ZrTi₂N in Cmmm, Hf substitutional on Ti, 1 in 18
functional: MACE-MPA-0 (machine-learned potential)
substitutional energy: 0.28 eV

zinc-blende GaAs in F-43m, P substituting for Ga, 1 in 16
functional: hybrid DFT (HSE06)
remark: doubtful: it includes the strain energy of another functional's geometry
substitutional energy: 3.04 eV

In₆Ga₂As₅Sb₃ in Pm, Ge substitutional on Sb (next to 1 Ga and 3 In), 1 in 6
functional: r2SCAN+SOC
remark: doubtful: it includes the strain energy of another functional's geometry
substitutional energy: 0.72 eV

SiGe in Pnnm, Sb substitutional on Ge, 1 in 16
functional: DFT (r2SCAN)
substitutional energy: 1.16 eV

Y2Sc3InN6 in P4mm, Al substituting for In, 1 in 4
functional: r2SCAN+SOC
substitutional energy: -1.88 eV

C11b Cr₂Al, Ag substitutional on Cr, 1 in 18
functional: SevenNet-0 (machine-learned potential)
substitutional energy: 1.60 eV

Y2Pd5Si2 in P4/mmm, Ge substituting for Si, 1 in 8
functional: MACE-MPA-0 (machine-learned potential)
substitutional energy: 0.43 eV

Sc₄SiTe₃ in I4/mmm, Ni substitutional on Si, 1 in 4
functional: DFT-LDA
remark: doubtful: it includes the strain energy of another functional's geometry
substitutional energy: 1.52 eV

CaZn₂Sb₂ in Amm2, Si substitutional on Sb (8-fold site), 1 in 12
functional: r2SCAN+SOC
remark: doubtful: it includes the strain energy of another functional's geometry
substitutional energy: 1.02 eV

Ti₂NbMo₃ in C2, Fe substitutional on Mo (next to 6 Mo, 4 Nb and 4 Ti), 1 in 12
functional: SevenNet-0 (machine-learned potential)
substitutional energy: 0.27 eV

Ruddlesden-Popper Ba2ZrO4 in I4/mmm, Bi substituting for Ba, 1 in 10
functional: hybrid DFT (HSE06)
substitutional energy: 5.48 eV

BaNi₂Al₉ in P6/mmm, Cu substitutional on Ni, 1 in 4
functional: LAK
remark: doubtful: it includes the strain energy of another functional's geometry
substitutional energy: 1.62 eV

Cs₃As in P6₃cm, S substitutional on As, 1 in 6
functional: MACE-MPA-0 (machine-learned potential)
substitutional energy: -1.49 eV

MgScNO in P4/mmm, Cd substitutional on Sc, 1 in 8
functional: hybrid DFT (HSE06)
substitutional energy: 7.33 eV

rhombohedral BaBiO₃, Na substitutional on Bi (site 2 of 2), 1 in 8
functional: DFT (r2SCAN)
substitutional energy: -0.14 eV

Hf₃TiN₄ in C2/m, O substitutional on N (site 1 of 5), 1 in 24
functional: WC
remark: doubtful: it includes the strain energy of another functional's geometry
substitutional energy: -0.98 eV

B1 PbS, As substitutional on Pb, 1 in 16
functional: LAK
remark: doubtful: it includes the strain energy of another functional's geometry
substitutional energy: 2.43 eV

Ag2HfCl6, Pb substituting for Ag in a sheet, 1 in 8
functional: hybrid DFT (HSE06)
remark: doubtful: it includes the strain energy of another functional's geometry
substitutional energy: 0.95 eV

Zr₂Ta₂WC₅ in C2/m, Ti substitutional on Zr, 1 in 6
functional: r2SCAN+D3(BJ)
substitutional energy: 0.21 eV

A15 V3Au in Pm-3n, Cd substituting for V, 1 in 24
functional: PET-OMat-S (machine-learned potential)
substitutional energy: 1.10 eV

CsSiP2O7F in P21, Sn substituting for P (site 2 of 2), 1 in 8
functional: DFT (r2SCAN)
substitutional energy: 6.64 eV

Sr₂CuO₃ in Immm, Cl substitutional on O (next to 2 Cu), 1 in 15
functional: hybrid DFT (HSE06)
remark: doubtful: the cells may be in different spin or electronic states, so their differences needn't come from the stated change
substitutional energy: 1.87 eV

Sc₄HfRu in P4/mmm, W substitutional on Sc (13-fold site), 1 in 16
functional: GAM
remark: doubtful: it includes the strain energy of another functional's geometry
substitutional energy: 1.80 eV

Y₄GeBiSe₂ in P2/m, P substitutional on Bi, 1 in 4
functional: PET-MAD-S 1.6 (machine-learned potential)
substitutional energy: -1.84 eV

Au3Cu in Pm-3m, Ta substituting for Au, 1 in 24
functional: hybrid DFT (HSE06)
substitutional energy: 0.85 eV

A15 V₃Si, Ru substitutional on vanadium, 1 in 24
functional: hybrid DFT (HSE06)
remark: doubtful: it includes the strain energy of another functional's geometry
substitutional energy: -1.38 eV

Ba₂OsInO₆ in Fm3̄m, La substitutional on Ba, 1 in 8
functional: hybrid DFT (HSE06)
remark: not the ground state
substitutional energy: -1.00 eV

Zr₂InAl in P4/mmm, Si substitutional on Al, 1 in 8
functional: r2SCAN+SOC
substitutional energy: -0.21 eV

Ti₄O₅ in I4/m, Pb substitutional on Ti, 1 in 16
functional: WC
remark: doubtful: it includes the strain energy of another functional's geometry
substitutional energy: 6.86 eV

orthorhombic PdSe₂ in Pbca, Zr substitutional on Pd, 1 in 8
functional: hybrid DFT (HSE06)
remark: doubtful: it includes the strain energy of another functional's geometry
substitutional energy: -1.84 eV

B1 HfN, Zr substitutional on Hf, 1 in 27
functional: r2SCAN+SOC
remark: doubtful: it includes the strain energy of another functional's geometry
substitutional energy: -0.19 eV

Hg₃Zn₄Te₇ in P1, Cd substitutional on Hg (site 1 of 3), 1 in 6
functional: PBEsol+D3(BJ)
remark: doubtful: it includes the strain energy of another functional's geometry
substitutional energy: -0.38 eV